DFT results

According to HSE06 ΔSCF on r2SCAN+rVV10 geometries, a C atom (in C6H17N3Sn; bonded to 2 H and N) of the adsorbed product of the step O-Sn(NMe2)3* + H → O-Sn(NMe2)2(NMeCH2)* + H2 (earlier: Sn(NMe2)4 binds at O-H and loses NMe2 as HNMe2) on α-cristobalite SiO2(101) with 4.9 single silanols per nm² (coverage 0.61 per nm²) (remark: its lab check passed, but had no case like this; the product may have lower forms; about the mean of a spin-split line) has a C 1s core-level binding energy (CLBE, from the surface's pre-adsorption vacuum level, aligned to one measured peak) of 290.46 eV.

According to r2SCAN+rVV10, a Ta interstitial defect in cubic gallium antimonide has a nearest-neighbor Ta-Ga distance (charge state +2) of 2.75 Å and a nearest-neighbor Ta-Ga distance (charge state 0) of 2.58 Å.

At the rev-vdW-DF2//r2SCAN+rVV10 level, the reaction O-H* + Hf(NMe2)4 → O-Hf(NMe2)3* + HNMe2 (Hf(NMe2)4 = tetrakis(dimethylamido)hafnium) at a full inhibitor layer of iodoethane (bound by EtI → C2H5* + I*; 1.7 per nm²) on amorphous HfO<sub>2</sub> with 6.7 OH per 100 Å² of surface (cell footprint 1.19 nm²) (remark: not checked against measurements; one patch of a glass that a learned potential made; other bonds change too) shows a TS energy relative to separated reactants of -1.41 eV, an E<sub>TS</sub>(inhibited) − E<sub>TS</sub>(uninhibited), each at its best site of 0.26 eV, a reaction energy to the adsorbed products, relative to the separated reactants of -2.07 eV and a net reaction energy with reactants and products at infinite separation of -1.14 eV.

At the rev-vdW-DF2//r2SCAN+rVV10 level, the reaction N-H* + MoCl5 → N-MoCl4* + HCl at a full inhibitor layer of HCOOH (bound by HCOOH + NH2* → CHO2* + NH3; 4.3 per nm²), less one molecule per cell, on amorphous Si<sub>3</sub>N<sub>4</sub> with 4.3×10¹⁴ cm⁻² NH<sub>2</sub> and 4.3×10¹⁴ cm⁻² NH (cell footprint 1.16 nm²) (remark: not checked against measurements; its edge-sharing tetrahedra may be unusually reactive; one patch of a glass that a learned potential made; the slab has a lower form) shows a TS energy relative to separated reactants of 0.17 eV, an activation barrier from the adsorbed state of 1.29 eV, an E<sub>TS</sub>(inhibited) − E<sub>TS</sub>(uninhibited), each at its best site of 1.01 eV, a reaction energy to the adsorbed products, relative to the separated reactants of -1.06 eV and a net reaction energy with reactants and products at infinite separation of -0.69 eV.

According to ωB97M-V//ωB97X-D3(BJ), gaseous HfO2 (name: hafnium dioxide) has a proportion of O 2p character in the vertically ionised molecular orbital of 97 % and a root-mean-square radius of the orbital emptied on vertical ionisation of 1.7 Å.

According to r2SCAN ΔSCF on r2SCAN+rVV10 geometries, a surface Ru atom (bonded to 9 Ru, and to S of the adsorbate; 1.2 Å below the adsorbate-free surface's top heavy atom) beside intact adsorbed thiophene on O(2×2)/Ru(0001) surface with hcp-site O at 1/4 ML coverage (surface coverage 0.99 nm⁻²) (remark: its lab check passed, but had no case like this; partly dissociated, with a bond stretched by over 18%; a bond of the surface opens) has a Ru 3d5/2 core-level binding energy relative to E<sub>F</sub> (calibrated against one experimental peak) of 279.86 eV, a Ru 3d5/2 chemical shift referenced to the substrate's own Ru 3d5/2 line of -0.14 eV, an initial-state contribution to the Ru 3d5/2 core-level shift relative to the substrate peak of -0.19 eV and a core-hole screening contribution to the Ru 3d5/2 BE shift relative to the substrate signal of 0.05 eV.

At the r2SCAN molecular dynamics level, the recoil ejection of Ge from the surface of bare Si0.5Ge0.5(100), with buckled dimers (p(2×2)) (kick along the outward normal to the Ge atom, which has 1 Ge-Ge and 2 Ge-Si bonds to the surface and lies 0.01 Å below the highest atom, 1.22 nm² cell at 0 K) (remark: not checked against measurements; from the kinematics of one elastic head-on hit from behind, so not a sputtering threshold) shows a minimum He projectile energy E<sub>min</sub> for the threshold recoil of 38.3 eV, a minimum Ne projectile energy E<sub>min</sub> for the threshold recoil of 11.1 eV, a minimum Ar projectile energy E<sub>min</sub> for the threshold recoil of 8.27 eV, a minimum Kr projectile energy E<sub>min</sub> for the threshold recoil of 7.61 eV, a minimum Xe projectile energy E<sub>min</sub> for the threshold recoil of 8.26 eV and an electron energy E<sub>e</sub> required to produce the threshold recoil in a head-on elastic collision of 208 keV.

At the a mean-field microkinetic model on RPBE//rev-vdW-DF2 (worse than guessing on published processes) level, thermal atomic layer deposition of WSi<sub>2</sub> from W(CO)<sub>6</sub> followed by SiH<sub>2</sub>Cl<sub>2</sub> on the Si-terminated (112) surface of tetragonal WSi<sub>2</sub> (doses: 10 Pa for 2 s then 100 Pa for 10 s, with 5 s purges) (remark: this model missed its lab check; growth from the precursor alone may be false; the model has no sink for the precursor's carbon, so any that stays limits growth; no growth of WSi2; that may be false, as this functional puts deposition too far uphill) shows a net Si growth per cycle at 400 °C of 0.00 atoms/nm² and a net W growth per cycle at 400 °C of 0.00 atoms/nm².

At the PBEsol on rescaled r2SCAN geometries level, a free-standing (001) nanofilm (thickness 0.78 nm) of MoSi<sub>2</sub> (molybdenum disilicide) (I4/mmm) (6 atomic planes, both surfaces ending in Si 1.29 Å above the adjacent Mo plane as cut, ordered F overlayer adsorbed on the upper surface at a coverage of 9.7 atoms nm⁻²) (remark: this method missed its lab check on elements' work functions) shows a mean work function φ (upper and lower surfaces) of 5.38 eV.

According to scalar-relativistic CCSD(T), an isolated system of one neutral vanadium atom and one neutral antimony atom (lowest-lying state found, measured from the free-atom dissociation limit) (remark: not checked against measurements) has a V(r = 0.3 Å) of 7622.2 eV, a V(r = 0.35 Å) of 5139.3 eV, a V(r = 0.4 Å) of 3603.2 eV, a V(r = 0.45 Å) of 2615.0 eV, a V(r = 0.5 Å) of 1938.8 eV and a V(r = 0.6 Å) of 1063.5 eV.

At the RPBE ΔSCF on r2SCAN+rVV10 geometries level, a C atom (bonded to H and 2 C, and to Ni of the surface) of intact adsorbed hexafluoroacetylacetone (enol) on bare NiAl(110) (coverage 1.08 per nm²) (remark: its lab check passed, but had no case like this) shows a C 1s core-level binding energy relative to E<sub>F</sub> (calibrated against one experimental peak) of 284.56 eV.

At the optB88-vdW//rev-vdW-DF2 level, the dissociation of MoO(HCl)(NH<sub>2</sub>)Cl* into MoO(NH<sub>2</sub>)Cl* and HCl* on Mo/N-terminated β-Mo<sub>2</sub>N(001) (remark: the same calculation in rev-vdW-DF2 missed its lab check) shows a reaction barrier measured from the adsorbed reactant of 0.26 eV.